Relaxed structures from a DFT study of P substituting for Si at the coincidence interface of C54 TiSi2(001) with N-terminated TiN(111)

They can include metastable forms and reference structures, such as a clean host or a free molecule. Learned potentials proposed many of the starting structures, and made any amorphous part.

A slab (N76PSi79Ti97), relaxed in r2SCAN with the first 59 atoms held:
253
Lattice="11.873 4.1324 0 2.3153 12.3972 0 0 0 33.91" pbc="T T F"
Ti 6.746 12.921 12.448
Ti 1.578 0.713 12.522
Ti 6.043 2.951 12.542
Ti 7.681 5.336 12.515
Ti 4.798 5.538 12.549
Ti 12.162 7.48 12.549
Ti 9.275 7.725 12.517
Ti 6.421 7.929 12.505
Ti 3.5 8.15 12.505
Ti 7.993 10.312 12.549
Ti 5.175 10.5 12.481
Ti 3.167 3.127 12.57
Ti 10.599 5.1 12.567
Ti 1.856 5.755 12.616
Ti 10.864 10.109 12.579
Ti 2.295 10.737 12.608
Ti 12.488 12.507 12.615
Ti 9.603 12.75 12.583
Ti 11.27 15.127 12.567
N 4.554 2.164 13.589
N 1.678 2.338 13.645
N 10.671 6.753 13.614
N 7.794 7.007 13.595
N 2.052 7.411 13.627
N 6.182 4.607 13.705
N 6.521 9.55 13.667
N 10.901 11.841 13.749
N 5.36 12.186 13.702
N 9.073 4.479 13.825
N 9.327 9.389 13.814
N 3.772 9.729 13.78
N 8.017 12.063 13.768
N 2.46 12.357 13.805
N 9.78 14.42 13.758
N 12.162 9.112 13.855
N 12.675 14.261 13.866
N 3.288 4.793 14.218
N 4.884 7.175 14.187
Si 6.691 12.444 15.05
Si 4.202 8.616 15.145
Ti 4.228 11.303 15.128
Ti 9.151 11.1 15.164
Ti 4.386 2.995 15.349
Si 9.044 5.598 15.298
Si 4.327 5.831 15.348
Ti 6.818 7.095 15.321
Ti 11.35 15.359 15.311
Si 1.913 1.937 15.376
Si 6.701 4.378 15.406
Ti 11.506 7.205 15.37
Si 9.211 8.439 15.38
Si 6.61 9.917 15.395
Si 11.436 12.152 15.444
Si 13.279 13.705 15.445
Si 9.079 14.273 15.39
Si 11.72 4.642 15.452
Ti 1.909 7.104 15.523
Si 11.635 9.757 15.483
Si 2.072 4.324 15.581
N 0.057 0.026 6.52
N 4.558 2.206 6.512
N 1.672 2.425 6.52
N 9.057 4.37 6.523
N 6.173 4.591 6.523
N 3.288 4.813 6.53
N 10.67 6.77 6.522
N 7.788 6.981 6.512
N 4.9 7.196 6.518
N 2.019 7.417 6.543
N 12.283 9.168 6.538
N 9.408 9.379 6.518
N 6.522 9.592 6.503
N 3.632 9.807 6.517
N 11.026 11.769 6.539
N 8.145 11.99 6.509
N 5.254 12.208 6.5
N 12.634 14.158 6.536
N 9.763 14.379 6.526
Ti 3.053 1.476 7.331
Ti 12.047 5.822 7.35
Ti 9.166 6.039 7.343
Ti 6.284 6.261 7.342
Ti 7.902 8.651 7.332
Ti 5.017 8.867 7.333
Ti 9.516 11.044 7.348
Ti 6.636 11.263 7.318
Ti 3.754 11.476 7.332
Ti 8.251 13.658 7.337
Ti 7.55 3.651 7.351
Ti 4.666 3.869 7.351
Ti 1.787 4.086 7.361
Ti 3.4 6.478 7.363
Ti 10.783 8.431 7.354
Ti 2.137 9.083 7.37
Ti 12.395 10.827 7.383
Ti 11.133 13.433 7.368
Ti 12.748 15.825 7.356
N 1.559 0.751 8.874
N 6.064 2.924 8.876
N 3.172 3.153 8.881
N 10.56 5.099 8.886
N 7.686 5.311 8.88
N 4.786 5.532 8.894
N 1.904 5.752 8.906
N 12.167 7.501 8.886
N 9.288 7.712 8.881
N 6.401 7.917 8.867
N 3.519 8.138 8.886
N 10.9 10.107 8.91
N 8.028 10.32 8.868
N 5.136 10.54 8.858
N 2.256 10.748 8.89
N 12.513 12.495 8.912
N 9.646 12.714 8.892
N 6.759 12.938 8.865
N 11.266 15.103 8.901
Ti 4.561 2.233 10.02
Ti 1.671 2.424 10.043
Ti 9.066 4.371 10.035
Ti 10.676 6.762 10.037
Ti 7.778 6.968 10.024
Ti 4.897 7.191 10.023
Ti 9.405 9.376 10.03
Ti 6.517 9.589 10.017
Ti 3.638 9.8 10.036
Ti 8.145 11.988 10.008
Ti 5.249 12.2 9.986
Ti 9.763 14.391 10.037
Ti 6.174 4.596 10.07
Ti 3.294 4.816 10.069
Ti 2.022 7.402 10.095
Ti 12.289 9.165 10.065
Ti 11.026 11.773 10.091
Ti 2.378 12.409 10.06
Ti 12.65 14.152 10.068
N 6.644 11.252 11.228
N 3.058 1.486 11.259
N 7.57 3.651 11.299
N 4.665 3.881 11.309
N 1.793 4.09 11.321
N 12.067 5.813 11.29
N 9.186 6.041 11.294
N 6.272 6.252 11.291
N 3.397 6.466 11.327
N 10.784 8.451 11.298
N 7.893 8.651 11.267
N 5.026 8.847 11.256
N 2.135 9.081 11.327
N 9.499 11.059 11.323
N 3.772 11.46 11.295
N 11.129 13.45 11.332
N 8.259 13.67 11.264
N 12.772 15.82 11.328
N 12.388 10.828 11.353
Ti 3.096 9.142 17.375
Ti 7.9 9.152 17.428
Si 3.058 11.847 17.446
Si 7.864 11.904 17.404
Ti 5.544 13.337 17.391
Ti 10.285 5.034 17.461
Ti 5.526 5.076 17.513
Si 3.235 6.416 17.536
Si 5.499 7.812 17.503
Si 10.285 10.531 17.512
Si 5.513 10.642 17.459
Ti 10.243 13.297 17.456
Si 12.647 14.769 17.521
Si 5.584 2.341 17.595
Si 0.862 2.35 17.59
Si 3.188 3.647 17.584
Si 7.85 3.643 17.565
Si 7.985 6.449 17.563
Si 10.255 7.731 17.56
Ti 12.714 9.175 17.662
Si 12.585 11.85 17.696
Si 7.965 10.56 19.543
Ti 0.791 0.861 19.605
Si 3.183 7.775 19.623
Si 7.879 7.784 19.638
Ti 5.537 9.216 19.633
Ti 10.323 9.164 19.635
Si 3.194 10.549 19.584
Si 5.464 11.926 19.562
Si 10.267 11.894 19.643
Ti 7.848 13.28 19.648
Si 3.209 2.284 19.719
Si 0.83 3.57 19.731
Si 5.449 3.634 19.726
Si 10.185 3.671 19.654
Ti 3.187 5.046 19.662
Ti 7.881 5.056 19.723
Si 10.333 6.42 19.653
Si 5.535 6.514 19.686
Ti 12.62 13.354 19.674
Si 10.227 14.716 19.693
Si 12.759 10.596 19.779
Si 2.14 8.646 21.631
Si 11.394 5.482 21.713
Si 11.563 8.606 21.698
Si 9.119 9.824 21.744
Ti 6.792 11.22 21.656
Si 4.277 12.537 21.68
Ti 13.772 15.333 21.741
Si 2.021 5.434 21.842
Si 6.64 5.857 21.828
Ti 9.109 7.097 21.794
Si 6.804 8.582 21.793
Si 4.353 9.982 21.816
Si 9.093 12.591 21.763
Si 6.513 13.738 21.821
Si 11.386 14.005 21.85
Ti 6.662 3.018 21.917
Si 9.088 4.397 21.874
Si 4.361 4.587 21.899
Ti 11.496 11.248 21.889
Ti 1.942 2.843 22.003
Ti 4.326 7.23 21.99
Si 11.287 7.058 23.476
Si 1.823 7.159 23.457
Si 4.296 2.858 23.562
Si 9.186 13.734 23.843
Si 6.777 4.737 23.876
Si 9.169 8.555 23.889
Si 11.732 9.712 23.949
Si 1.97 9.76 23.855
Si 7.11 9.977 23.897
Ti 9.407 11.178 23.907
Ti 5.233 12.065 23.935
Si 9.034 5.729 24.029
Ti 6.788 7.332 24.035
Ti 11.286 15.397 24.039
Si 4.866 9.215 24.074
Si 11.565 12.787 24.072
Si 13.829 16.313 24.072
Ti 2.86 4.909 24.251
Si 1.53 2.713 24.676
Ti 3.213 7.842 25.399
Si 7.495 12.865 25.444
Ti 5.986 3.073 25.473
Si 5.08 5.67 25.47
Si 3.551 10.441 25.648
Si 1.081 0.511 25.816
Ti 11.017 8.154 25.792
Ti 10.326 4.866 26.121
Ti 7.617 5.521 26.149
Si 8.277 8.222 26.094
Ti 10.13 13.107 26.125
Ti 12.83 14.382 26.106
Si 10.767 10.562 26.346
Si 8.409 10.782 26.36
Si 12.626 11.985 26.434
P 8.38 3.169 26.566
Si 9.548 6.831 27.417

A slab (N76PSi79Ti97), relaxed in r2SCAN with the first 59 atoms held:
253
Lattice="11.873 4.1324 0 2.3153 12.3972 0 0 0 33.91" pbc="T T F"
Ti 6.746 12.921 12.448
Ti 1.578 0.713 12.522
Ti 6.043 2.951 12.542
Ti 7.681 5.336 12.515
Ti 4.798 5.538 12.549
Ti 12.162 7.48 12.549
Ti 9.275 7.725 12.517
Ti 6.421 7.929 12.505
Ti 3.5 8.15 12.505
Ti 7.993 10.312 12.549
Ti 5.175 10.5 12.481
Ti 3.167 3.127 12.57
Ti 10.599 5.1 12.567
Ti 1.856 5.755 12.616
Ti 10.864 10.109 12.579
Ti 2.295 10.737 12.608
Ti 12.488 12.507 12.615
Ti 9.603 12.75 12.583
Ti 11.27 15.127 12.567
N 4.554 2.164 13.589
N 1.678 2.338 13.645
N 10.671 6.753 13.614
N 7.794 7.007 13.595
N 2.052 7.411 13.627
N 6.182 4.607 13.705
N 6.521 9.55 13.667
N 10.901 11.841 13.749
N 5.36 12.186 13.702
N 9.073 4.479 13.825
N 9.327 9.389 13.814
N 3.772 9.729 13.78
N 8.017 12.063 13.768
N 2.46 12.357 13.805
N 9.78 14.42 13.758
N 12.162 9.112 13.855
N 12.675 14.261 13.866
N 3.288 4.793 14.218
N 4.884 7.175 14.187
Si 6.691 12.444 15.05
Si 4.202 8.616 15.145
Ti 4.228 11.303 15.128
Ti 9.151 11.1 15.164
Ti 4.386 2.995 15.349
Si 9.044 5.598 15.298
Si 4.327 5.831 15.348
Ti 6.818 7.095 15.321
Ti 11.35 15.359 15.311
Si 1.913 1.937 15.376
Si 6.701 4.378 15.406
Ti 11.506 7.205 15.37
Si 9.211 8.439 15.38
Si 6.61 9.917 15.395
Si 11.436 12.152 15.444
Si 13.279 13.705 15.445
Si 9.079 14.273 15.39
Si 11.72 4.642 15.452
Ti 1.909 7.104 15.523
Si 11.635 9.757 15.483
Si 2.072 4.324 15.581
N 0.057 0.026 6.519
N 4.558 2.206 6.512
N 1.672 2.425 6.52
N 9.057 4.37 6.523
N 6.173 4.59 6.523
N 3.288 4.813 6.53
N 10.67 6.77 6.522
N 7.788 6.981 6.512
N 4.9 7.196 6.518
N 2.019 7.417 6.542
N 12.283 9.168 6.538
N 9.409 9.379 6.518
N 6.522 9.592 6.504
N 3.632 9.807 6.517
N 11.026 11.769 6.539
N 8.145 11.99 6.509
N 5.254 12.208 6.5
N 12.634 14.158 6.536
N 9.763 14.379 6.526
Ti 3.053 1.476 7.331
Ti 12.047 5.822 7.35
Ti 9.166 6.039 7.343
Ti 6.284 6.261 7.342
Ti 7.902 8.651 7.332
Ti 5.017 8.867 7.333
Ti 9.516 11.044 7.348
Ti 6.636 11.263 7.318
Ti 3.754 11.476 7.332
Ti 8.251 13.658 7.337
Ti 7.55 3.651 7.351
Ti 4.666 3.869 7.351
Ti 1.787 4.086 7.361
Ti 3.4 6.478 7.363
Ti 10.783 8.431 7.354
Ti 2.137 9.083 7.37
Ti 12.395 10.827 7.383
Ti 11.133 13.433 7.368
Ti 12.748 15.825 7.355
N 1.56 0.751 8.874
N 6.064 2.924 8.876
N 3.172 3.152 8.881
N 10.56 5.099 8.886
N 7.687 5.312 8.88
N 4.786 5.532 8.894
N 1.905 5.752 8.906
N 12.167 7.501 8.886
N 9.288 7.712 8.881
N 6.401 7.917 8.867
N 3.519 8.138 8.885
N 10.9 10.106 8.911
N 8.029 10.32 8.868
N 5.136 10.54 8.857
N 2.256 10.748 8.89
N 12.513 12.495 8.912
N 9.646 12.714 8.892
N 6.759 12.938 8.865
N 11.265 15.103 8.9
Ti 4.561 2.233 10.02
Ti 1.671 2.424 10.043
Ti 9.066 4.371 10.035
Ti 10.677 6.762 10.038
Ti 7.778 6.968 10.024
Ti 4.897 7.191 10.023
Ti 9.405 9.376 10.03
Ti 6.517 9.589 10.017
Ti 3.638 9.8 10.036
Ti 8.145 11.987 10.008
Ti 5.249 12.2 9.986
Ti 9.763 14.391 10.037
Ti 6.175 4.596 10.07
Ti 3.294 4.815 10.069
Ti 2.022 7.401 10.095
Ti 12.288 9.165 10.065
Ti 11.026 11.773 10.091
Ti 2.378 12.409 10.06
Ti 12.65 14.153 10.068
N 6.644 11.252 11.228
N 3.058 1.486 11.259
N 7.57 3.651 11.299
N 4.665 3.881 11.309
N 1.793 4.09 11.32
N 12.067 5.813 11.29
N 9.186 6.041 11.294
N 6.273 6.252 11.291
N 3.397 6.466 11.327
N 10.784 8.451 11.298
N 7.893 8.651 11.267
N 5.026 8.847 11.256
N 2.135 9.08 11.327
N 9.499 11.059 11.322
N 3.772 11.46 11.295
N 11.13 13.45 11.332
N 8.259 13.67 11.264
N 12.772 15.82 11.328
N 12.388 10.828 11.353
Ti 3.1 9.145 17.361
Si 3.08 11.869 17.443
Si 7.861 11.899 17.431
Ti 5.546 13.332 17.42
Ti 10.287 5.045 17.454
Ti 5.528 5.074 17.507
Si 3.233 6.41 17.527
Si 5.507 7.815 17.476
Ti 7.899 9.169 17.451
Si 10.284 10.532 17.529
Si 5.531 10.67 17.478
Ti 10.243 13.296 17.457
Si 12.649 14.777 17.505
Si 0.863 2.348 17.601
Si 5.585 2.337 17.592
Si 3.19 3.641 17.587
Si 7.853 3.646 17.555
Si 7.99 6.46 17.556
Si 10.259 7.747 17.571
Ti 12.718 9.174 17.658
Si 12.577 11.84 17.687
Si 3.198 10.559 19.533
Ti 0.825 0.858 19.626
Si 10.197 3.678 19.625
Si 3.182 7.781 19.588
Si 7.894 7.785 19.643
Ti 5.542 9.19 19.6
Si 7.915 10.596 19.638
Ti 12.613 13.354 19.646
Si 3.216 2.275 19.736
Si 0.829 3.581 19.733
Si 5.461 3.635 19.708
Ti 3.191 5.052 19.654
Ti 7.89 5.06 19.707
Si 10.347 6.424 19.657
Si 5.541 6.507 19.666
Ti 10.305 9.174 19.664
Si 5.479 11.91 19.664
Si 10.235 11.895 19.657
Ti 7.869 13.292 19.664
Si 10.237 14.721 19.677
Si 12.751 10.591 19.772
Si 2.126 8.644 21.591
Si 11.432 5.501 21.718
Si 11.594 8.619 21.706
Si 4.306 9.954 21.671
Ti 13.784 15.344 21.689
Si 9.119 4.409 21.827
Si 2.043 5.475 21.849
Si 6.634 5.859 21.816
Ti 9.131 7.129 21.801
Si 6.812 8.54 21.77
Si 9.095 9.846 21.788
Si 4.269 12.506 21.816
Si 9.077 12.595 21.805
Si 6.561 13.724 21.816
Si 11.405 14.029 21.82
Ti 6.683 3.013 21.893
Si 4.353 4.563 21.89
Ti 4.31 7.206 21.934
Ti 6.71 11.157 21.933
Ti 11.52 11.265 21.878
Ti 1.961 2.866 21.978
Si 11.401 7.053 23.482
Si 1.899 7.229 23.471
Si 4.19 2.84 23.576
Si 6.938 4.668 23.804
Si 2.108 9.827 23.788
Si 9.316 13.814 23.848
Si 9.302 8.591 23.917
Si 5.218 9.465 23.856
Ti 9.542 11.206 23.936
Si 9.092 5.748 23.997
Ti 6.849 7.328 24.048
Si 11.839 9.75 23.951
Si 11.672 12.827 24.016
Ti 11.455 15.427 24.003
Si 14.001 16.364 24.042
Ti 5.387 12.74 24.147
Ti 3.011 5.045 24.257
Si 1.791 2.773 24.644
Si 7.423 10.039 24.569
Ti 3.493 8.015 25.253
Ti 5.912 3.132 25.413
P 5.039 5.836 25.489
Si 3.766 10.644 25.468
Si 7.712 12.965 25.519
Ti 11.346 8.109 25.813
Si 1.075 0.685 25.88
Si 8.825 7.446 25.93
Ti 10.344 4.974 26.055
Ti 7.456 5.419 26.093
Ti 10.302 13.103 26.076
Ti 13.038 14.442 26.077
Si 10.911 10.549 26.291
Si 12.829 11.993 26.29
Si 8.465 3.17 26.615
Si 8.531 10.987 26.559
Si 10.117 6.855 27.694

A slab (N76PSi79Ti97), relaxed in r2SCAN with the first 59 atoms held:
253
Lattice="11.873 4.1324 0 2.3153 12.3972 0 0 0 33.91" pbc="T T F"
Ti 6.746 12.921 12.448
Ti 1.578 0.713 12.522
Ti 6.043 2.951 12.542
Ti 7.681 5.336 12.515
Ti 4.798 5.538 12.549
Ti 12.162 7.48 12.549
Ti 9.275 7.725 12.517
Ti 6.421 7.929 12.505
Ti 3.5 8.15 12.505
Ti 7.993 10.312 12.549
Ti 5.175 10.5 12.481
Ti 3.167 3.127 12.57
Ti 10.599 5.1 12.567
Ti 1.856 5.755 12.616
Ti 10.864 10.109 12.579
Ti 2.295 10.737 12.608
Ti 12.488 12.507 12.615
Ti 9.603 12.75 12.583
Ti 11.27 15.127 12.567
N 4.554 2.164 13.589
N 1.678 2.338 13.645
N 10.671 6.753 13.614
N 7.794 7.007 13.595
N 2.052 7.411 13.627
N 6.182 4.607 13.705
N 6.521 9.55 13.667
N 10.901 11.841 13.749
N 5.36 12.186 13.702
N 9.073 4.479 13.825
N 9.327 9.389 13.814
N 3.772 9.729 13.78
N 8.017 12.063 13.768
N 2.46 12.357 13.805
N 9.78 14.42 13.758
N 12.162 9.112 13.855
N 12.675 14.261 13.866
N 3.288 4.793 14.218
N 4.884 7.175 14.187
Si 6.691 12.444 15.05
Si 4.202 8.616 15.145
Ti 4.228 11.303 15.128
Ti 9.151 11.1 15.164
Ti 4.386 2.995 15.349
Si 9.044 5.598 15.298
Si 4.327 5.831 15.348
Ti 6.818 7.095 15.321
Ti 11.35 15.359 15.311
Si 1.913 1.937 15.376
Si 6.701 4.378 15.406
Ti 11.506 7.205 15.37
Si 9.211 8.439 15.38
Si 6.61 9.917 15.395
Si 11.436 12.152 15.444
Si 13.279 13.705 15.445
Si 9.079 14.273 15.39
Si 11.72 4.642 15.452
Ti 1.909 7.104 15.523
Si 11.635 9.757 15.483
Si 2.072 4.324 15.581
N 0.057 0.026 6.519
N 4.558 2.206 6.512
N 1.672 2.425 6.52
N 9.057 4.37 6.523
N 6.173 4.59 6.523
N 3.288 4.813 6.53
N 10.67 6.77 6.522
N 7.788 6.981 6.512
N 4.901 7.196 6.518
N 2.019 7.417 6.542
N 12.283 9.168 6.538
N 9.409 9.379 6.518
N 6.522 9.592 6.504
N 3.632 9.807 6.517
N 11.026 11.769 6.539
N 8.145 11.99 6.509
N 5.254 12.208 6.5
N 12.634 14.158 6.536
N 9.763 14.379 6.526
Ti 3.053 1.476 7.331
Ti 12.047 5.822 7.35
Ti 9.166 6.039 7.343
Ti 6.284 6.261 7.342
Ti 7.902 8.651 7.332
Ti 5.017 8.867 7.333
Ti 9.516 11.044 7.348
Ti 6.636 11.263 7.318
Ti 3.754 11.476 7.332
Ti 8.251 13.658 7.337
Ti 7.55 3.651 7.351
Ti 4.666 3.869 7.351
Ti 1.787 4.086 7.361
Ti 3.4 6.478 7.363
Ti 10.783 8.431 7.354
Ti 2.137 9.083 7.37
Ti 12.395 10.827 7.383
Ti 11.133 13.433 7.368
Ti 12.748 15.825 7.355
N 1.56 0.751 8.874
N 6.064 2.924 8.876
N 3.172 3.152 8.881
N 10.56 5.099 8.886
N 7.687 5.311 8.88
N 4.786 5.532 8.894
N 1.904 5.752 8.906
N 12.167 7.501 8.886
N 9.288 7.712 8.881
N 6.401 7.917 8.867
N 3.519 8.138 8.885
N 10.9 10.106 8.91
N 8.029 10.32 8.868
N 5.136 10.54 8.857
N 2.256 10.748 8.889
N 12.513 12.495 8.912
N 9.646 12.714 8.891
N 6.759 12.938 8.865
N 11.265 15.103 8.9
Ti 4.561 2.233 10.019
Ti 1.671 2.424 10.043
Ti 9.066 4.371 10.035
Ti 10.677 6.762 10.038
Ti 7.778 6.968 10.024
Ti 4.897 7.192 10.023
Ti 9.405 9.376 10.03
Ti 6.518 9.589 10.017
Ti 3.638 9.8 10.036
Ti 8.145 11.987 10.008
Ti 5.249 12.2 9.986
Ti 9.763 14.391 10.037
Ti 6.174 4.596 10.071
Ti 3.294 4.815 10.069
Ti 2.022 7.401 10.095
Ti 12.288 9.165 10.065
Ti 11.026 11.773 10.091
Ti 2.378 12.409 10.06
Ti 12.65 14.153 10.068
N 6.644 11.252 11.228
N 3.058 1.486 11.259
N 7.57 3.651 11.299
N 4.665 3.881 11.309
N 1.793 4.09 11.32
N 12.067 5.813 11.29
N 9.186 6.041 11.294
N 6.272 6.252 11.291
N 3.397 6.466 11.327
N 10.784 8.45 11.298
N 7.893 8.651 11.267
N 5.026 8.847 11.256
N 2.135 9.08 11.327
N 9.499 11.059 11.322
N 3.772 11.46 11.295
N 11.13 13.45 11.332
N 8.259 13.67 11.264
N 12.772 15.82 11.328
N 12.388 10.828 11.353
Ti 3.103 9.148 17.361
Si 3.083 11.875 17.447
Si 7.86 11.9 17.431
Ti 5.545 13.332 17.426
Ti 10.286 5.043 17.453
Ti 5.527 5.076 17.504
Si 3.232 6.406 17.522
Si 5.507 7.815 17.476
Ti 7.898 9.169 17.451
Si 10.283 10.533 17.526
Si 5.535 10.678 17.485
Ti 10.242 13.296 17.456
Si 12.652 14.777 17.502
Si 0.865 2.341 17.609
Si 5.584 2.337 17.591
Si 3.188 3.636 17.59
Si 7.853 3.646 17.553
Si 7.99 6.457 17.553
Si 10.261 7.744 17.569
Ti 12.716 9.17 17.658
Si 12.58 11.84 17.684
Si 3.207 10.562 19.531
Ti 0.837 0.852 19.646
Si 10.193 3.674 19.622
Si 3.195 7.77 19.579
Si 7.894 7.779 19.639
Ti 5.547 9.19 19.599
Si 7.911 10.596 19.636
Si 10.229 11.894 19.65
Ti 12.607 13.354 19.639
Si 3.213 2.274 19.75
Si 0.831 3.582 19.74
Si 5.461 3.642 19.703
Ti 3.187 5.055 19.652
Ti 7.89 5.057 19.704
Si 10.351 6.418 19.653
Si 5.546 6.511 19.671
Ti 10.304 9.171 19.659
Si 5.476 11.918 19.691
Ti 7.866 13.296 19.664
Si 10.23 14.722 19.68
Si 12.75 10.589 19.769
Si 2.151 8.655 21.554
Si 11.431 5.486 21.714
Si 11.566 8.592 21.714
Si 4.324 9.972 21.675
Ti 13.778 15.332 21.677
Si 9.121 4.387 21.825
Si 2.01 5.471 21.836
Si 6.642 5.835 21.818
Ti 9.129 7.111 21.792
Si 6.821 8.533 21.765
Si 9.086 9.834 21.779
Si 9.058 12.568 21.798
Si 6.589 13.762 21.832
Si 11.392 14.014 21.821
Ti 6.675 3.019 21.903
Si 4.349 4.589 21.857
Ti 6.707 11.169 21.945
Ti 11.5 11.254 21.859
Si 4.284 12.496 21.906
Ti 1.956 2.863 21.996
Ti 4.324 7.209 21.968
Si 1.866 7.262 23.404
Si 11.376 6.998 23.5
Si 4.2 2.992 23.572
Si 5.187 9.324 23.811
Si 2.074 9.817 23.769
Si 9.354 13.783 23.816
Si 6.84 4.681 23.85
Si 9.322 8.568 23.894
Si 11.807 9.752 23.939
Ti 9.482 11.197 23.938
Si 9.067 5.704 23.978
Ti 6.886 7.308 24.049
Si 11.669 12.789 24.007
Ti 11.44 15.41 24.016
Si 13.972 16.359 23.988
Ti 5.588 12.993 24.168
Ti 2.763 5.09 24.307
Si 7.394 9.935 24.457
Si 1.738 2.732 24.689
Ti 3.443 7.941 25.226
Ti 5.956 2.999 25.42
Si 5.09 5.692 25.405
Si 3.758 10.502 25.442
P 7.849 12.929 25.546
Si 1.126 0.496 25.849
Ti 11.34 8.12 25.811
Si 8.845 7.443 25.916
Ti 10.393 4.955 26.015
Ti 7.558 5.369 26.118
Ti 10.355 13.073 26.094
Ti 13.056 14.363 26.076
Si 10.841 10.536 26.29
Si 12.831 11.906 26.3
Si 8.434 10.937 26.531
Si 8.521 3.119 26.638
Si 10.114 6.809 27.674
